- Ba2As (Fm-3m, No. 225), Va_Ba^×, As-rich environment, 24 atoms per supercell: LDA E_f -0.4 eV
- ordered Cd0.2Zn0.8Te (Cm, No. 8), Va_Te^× (site 2 of 5), 30-atom supercell, elemental reference states: r2SCAN E_f 2.6 eV
- Al2Ga4As3Sb3 (P3m1, No. 156), Ga_As^× (site 3 of 3), 36-atom supercell, elemental reference states: r2SCAN (remark: doubtful) E_f 2.6 eV
- AlYLa14 (P4/mmm, No. 123), Al_La^× (site 1 of 5), 32-atom supercell, elemental reference states: SevenNet-l3i5 (machine-learned potential) E_f -0.4 eV
- Nb2NiS6 (C2/m, No. 12), Nb_i^×, 27-atom supercell, elemental reference states: N12 (remark: doubtful: it includes the strain energy of another functional's geometry) E_f -1.1 eV
- Ti2CoSi2 (P4/mbm, No. 127), Va_Ti^×, 30-atom supercell, elemental reference states: r2SCAN+rVV10 E_f 3.3 eV
- Ga7As5Sb2 (P1, No. 1), Va_Sb^× (site 2 of 2), 28-atom supercell, elemental reference states: HSE06 (remark: doubtful: it includes the strain energy of another functional's geometry) E_f 3.0 eV
- GeSiC3 (Cm, No. 8), Va_Ge^× (site 2 of 2), 50-atom supercell, elemental reference states: r2SCAN+SOC (remark: doubtful: it includes the strain energy of another functional's geometry) E_f 0.2 eV
- Pd5ScSi (P4/mmm, No. 123), Va_Pd^× (12-fold site), 28-atom supercell, elemental reference states: HSE06 (remark: doubtful: it includes the strain energy of another functional's geometry) E_f 2.3 eV
- Mo3S3Se2Te (P3m1, No. 156), Te_i^×, 36-atom supercell, elemental reference states: MACE-MPA-0+D3(BJ) (machine-learned potential) E_f 2.6 eV
- TlNa2As (P2_1/m, No. 11), Na_Tl^×, 32-atom supercell, elemental reference states: MACE-MPA-0 (machine-learned potential) E_f -0.2 eV
- FrCoBr3 (P63/mmc), neutral Br vacancy, 30-atom cell, from the pure elements: r2SCAN E_f 1.8 eV
- Cr2Mo3N5 (P-6m2, No. 187), C_i^×, 40-atom supercell, elemental reference states: PET-MAD-S 1.6 (machine-learned potential) E_f 3.5 eV
- Ga6PAs2Sb3 (Cm), neutral Sb-on-As antisite (site 2 of 2), 36-atom cell, from the pure elements: r2SCAN+SOC (remark: doubtful: it includes the strain energy of another functional's geometry) E_f 0.6 eV
- Zr3Co4Ge2Si2 (Immm), neutral Zr vacancy (12-fold site), 33-atom cell, from the pure elements: r2SCAN E_f 4.5 eV
- Bi3Se3O (P6_3/m, No. 176), Va_Bi^×, 28-atom supercell, elemental reference states: r2SCAN (remark: doubtful) E_f -0.3 eV